Crystal	Symmetry	Method	Remark	net magnetization [μ_B/atom]
monoclinic Ba5Ta2O10	C2	r²SCAN	-	0.0
cubic Ni9Be3Si4	Pm-3m	r²SCAN	-	0.0
monoclinic CsLaTaNbO7	Cm	r²SCAN	-	0.0
monoclinic LiMg2Zn3Be3ScSe10	Pm	r²SCAN	-	0.0
tetragonal Zn5TeS6	P42/mmc	r²SCAN+rVV10	-	0.0
Co14Ni	P42/mnm	r²SCAN	-	1.8
orthorhombic La2SmO3I3	Cmme	r²SCAN	4f moments left out	0.0
BaFe2(P2O7)2	P-1	HSE	-	0.0
monoclinic NiTi2Te4	P21/m	r²SCAN	-	0.0
monoclinic Ba8CoFe3S16	Pm	r²SCAN+rVV10	the magnetic order is undecided	0.0
rhombohedral BiSb	R3m	r²SCAN+rVV10	-	0.0
orthorhombic NdNi4Si	Cmmm	r²SCAN	4f moments left out	0.0